First-principles data

According to DFT-HSE06, cubic barium strontium oxide BaSr3O4 (No. 221) (biaxially strained by +2% in the (001) plane) has a calculated density of 5.144 g cm⁻³, an average nearest-neighbor distance ⟨d_NN⟩ of 2.599 Å, a shortest bond length from Sr to its first coordination sphere of 2.599 Å, a d_max from Sr to its first coordination shell of 2.684 Å and an out-of-plane strain ε_⊥ for the (001) orientation of -1.227 %. At the DFT-r2SCAN level, cubic BaGeF6 (barium fluorogermanate) (No. 225) shows a calculated density of 3.183 g cm⁻³, an average nearest-neighbor distance ⟨d_NN⟩ of 1.899 Å, a cell parameter a of 8.776 Å and an average nearest-neighbor distance at the 6-coordinate Ge site of 1.801 Å. Experimentally, BaGeF6 (R-3m) has a density of 4.56 g/cm³. According to DFT-r2SCAN, Mg2CdHg4Se7 (R3m) has a calculated density of 6.310 g cm⁻³, an average nearest-neighbor distance ⟨d_NN⟩ of 2.631 Å, a cell parameter a of 4.328 Å, a unit cell dimension c of 73.79 Å and an average nearest-neighbor distance at the 4-coordinate Se site of 2.646 Å. According to r2SCAN+rVV10, rhombohedral Bi4SeTe5 (No. 166) has a calculated density of 7.598 g cm⁻³, an average nearest-neighbor distance ⟨d_NN⟩ of 3.077 Å, a cell parameter a of 4.347 Å, a unit cell dimension c of 62.21 Å and an average nearest-neighbor distance at the 6-coordinate Bi site of 3.113 Å.